First-principles data

Pb<sub>2</sub>TiRuO<sub>6</sub> (P4/mmm) / TPSS / DOS within ~0.2 eV of E<sub>F</sub> 0.284 states/eV per atom / degree of spin polarisation around E<sub>F</sub> 7.98 % / highest spin moment of any atom 1.059 Bohr magnetons
Hf<sub>2</sub>TiW<sub>3</sub>C<sub>2</sub> (P3m1), (0001) biaxial strain, ε = +1.5% / PBEsol / DOS within ~0.2 eV of E<sub>F</sub> 0.967 states/eV per atom / E<sub>strain</sub> 7.376 meV atom⁻¹ / mean in-plane stress (negative in compression) 5.563 GPa